DFT (PBEsol) run on BaSrHfSnO6 (space group P42/mmc), -3% isotropic strain within the (001) plane finished: lattice constant a = 5.629 Å, lattice constant c = 8.400 Å, mass density = 7.712 g/cm^3, mean nearest-neighbour distance = 2.176 Å, minimum first-shell coordination distance d_min of Hf = 1.994 Å, maximum distance from Hf to its first-shell neighbors = 2.100 Å
TPSS run on ordered Zr0.25Ti0.75O2 (space group Pmmm) finished: directionally averaged hole effective mass (harmonic mean) = 2.213 m_0